Crystal & Space group & System & Functional & Remark & Result \\
\hline
InGaZnO$_{4}$ & #10 & Tc replacing Ga, Ga and Zn ordered in rows, charge 0, spin 2, about Cs symmetry, nucleus: Tc with 5 O at 2.00 to 2.20 Å, part of the defect and with the most spin & r²SCAN on HSE06 geometries & not checked against measurements & quadrupole coupling constant C_Q of ⁹⁹Tc 13.6 MHz \\
gas-phase reaction InMeCl2 → InCl2 + Me & - & - & a collision-limit estimate on ωB97M(2)//PBE0-D3(BJ) & not checked against measurements & log10 of the upper limit to the high-pressure-limit rate constant (s⁻¹) at 200 °C -12.0; log10 of the upper limit to the high-pressure-limit rate constant (s⁻¹) at 300 °C -6.8; log10 of the upper limit to the high-pressure-limit rate constant (s⁻¹) at 400 °C -3.1 \\
clean Ir(111) surface & - & C atom (bonded to 3 H and N) of intact adsorbed MeNH2, surface concentration Γ = 0.98 nm⁻² & r²SCAN on r²SCAN+rVV10 geometries & - & ground-state Bader charge of C 0.28 e; final-state Bader charge of C, including the core-hole charge -0.81 e; number of electrons gained by the adsorbate on core-hole formation from Bader analysis, which overestimates the charge transfer 0.39 \\
Al3Cu2 & P-3m1, #164 & freestanding 2-nm-thick (0001)-oriented thin film, atomic layers: 20, termination: Al on Cu (both faces), unrelaxed first interlayer spacing: 0.95 Å, temperature: 300 K, current direction: [11-20] & PBEsol on rescaled r²SCAN geometries & not checked against measurements; run without spin, though it may be magnetic & ballistic conductance per unit width at E − E_F = -0.2 eV 15.6 G₀/nm; ballistic conductance per unit width at E − E_F = -0.1 eV 15.6 G₀/nm; ballistic conductance per unit width at E − E_F = +0.1 eV 15.9 G₀/nm; ballistic conductance per unit width at E − E_F = +0.2 eV 15.1 G₀/nm \\
In-Ga-O in the amorphous phase (In:Ga at. ratio 2:1) & - & O atom (neighbours Ga at 1.89 Å (which has 5 O), Ga at 1.98 Å (5 O), In at 2.12 Å (5 O)), melt-quench model no. 6, without defects & r²SCAN & not checked against measurements; a learned potential made the glass & O 1s binding energy shift without final-state effects, relative to the O average in the defect-free film -0.16 eV \\
initially clean Al(111) with 4.8 O atoms added per nm² & - & recoil ejection of Al from the surface, single MD trajectory, 6.754 eV outward normal recoil of Al (8 Al-Al, 2 Al-O surface bonds, depth 0.70 Å below the top atom), cell area 0.83 nm², 0 K & r²SCAN molecular dynamics & - & rise in potential energy 66.42 fs into the simulation 4.52 eV; rise in potential energy 83.76 fs into the simulation 5.13 eV; rise in potential energy 104.76 fs into the simulation 5.32 eV; rise in potential energy 128.76 fs into the simulation 5.58 eV \\
clean Mo(110) surface & - & band of the wag of NH2 bonded to Mo and N (one mode per cell) at the reacting site after the step N2H4 → NHNH2* + H* (N2H4 dissociates at a bond to H), 1.1 nm² surface cell & r²SCAN+rVV10 & such values missed their lab check in r2SCAN+rVV10; the product may have lower forms & band position (harmonic approximation) 1078 1/cm; harmonic frequency with H replaced by D 791 1/cm \\
monoclinic ZrO2 & P21/c & Mn on Zr's site, net spin 4 μB at charge -1 and 5 μB at charge -2 & HSE06 & the host also self-traps holes; such values missed their lab check & spectral width of the emission at T = 0 K (h⁺ capture, initial q = -2) 0.51 eV \\